Compound & Case & Functional & Remark & Defect segregation energy with respect to bulk Al$_{3}$Sc (negative = bound) [eV] \\
\hline
diffusion of the pair of substitutional Mo and a vacancy on Al sites along the coincidence interface of Al3Sc(111) with O-terminated α-quartz SiO2(0001) & 3:4 surface unit cells, twist angle 30°, in-plane strain in SiO$_{2}$ of 1.7% and 1.7% & RPBE & the same calculation in r2SCAN missed its lab check; an idealized interface; a lower structure may exist & -2.06 \\